{"formula": "A15 Mo₃Ga", "sg": "Pm3̄n, cubic", "xc": "DFT (r2SCAN)", "calculated density [g/cm³]": 9.86, "energy relative to the most stable decomposition products [meV/atom]": -132, "cohesive energy Ec [eV per atom]": 5.12, "density of states at the Fermi energy [per eV per atom]": 0.44}
{"formula": "orthorhombic Li₂IrCu", "sg": "Pmmm, orthorhombic", "xc": "DFT (r2SCAN)", "calculated density [g/cm³]": 8.87, "cohesive energy Ec [eV per atom]": 3.64, "density of states at the Fermi energy [per eV per atom]": 0.446}
{"formula": "wurtzite CuI", "sg": "P6₃mc, hexagonal", "xc": "hybrid DFT (HSE06)", "net magnetization [μB per atom]": 0.00}
{"formula": "monoclinic NaGeTaO₅", "sg": "C2/c, monoclinic", "xc": "DFT (r2SCAN)", "net magnetization [μB per atom]": 0.00}
{"formula": "rhombohedral SnGeTe₂", "sg": "R3m, rhombohedral", "case": "temperature: 600, bands: hse06, carriers: holes, doping: 19", "xc": "AMSET without the carriers' screening of phonons (r2SCAN's bands fitted to HSE06's, without spin-orbit coupling)", "relative contribution of polar optical phonons to hole scattering in the pure crystal at 600 K [%]": 74, "intrinsic hole–polar-phonon scattering rate at 600 K [per ps]": 44.8, "electrical conductivity σ computed with AMSET for 10¹⁹ cm⁻³ hole doping at 600 K [S/cm]": 210, "Seebeck coefficient calculated with AMSET at 600 K and a hole concentration of 10¹⁹ cm⁻³ [μV/K]": 322}
{"formula": "KBaSeCl", "sg": "R3m", "xc": "vdW-DF-cx", "calculated density [g/cm³]": 3.52, "energy relative to the most stable decomposition products [meV/atom]": 82}
{"formula": "tetragonal KCaSb", "sg": "P4/nmm, tetragonal", "xc": "hybrid DFT (HSE06)", "calculated direct band gap [eV]": 2.43}
{"formula": "TiOF", "sg": "Pmmn", "xc": "DFT (r2SCAN)", "spectral width of the transparent region above the lowest plasmon frequency [eV]": 0.21, "spectral bandwidth of optical hyperbolicity [eV]": 1.41, "chroma C*": 55, "CIELAB L*": 81, "CIELAB a*": -25, "b*": 49}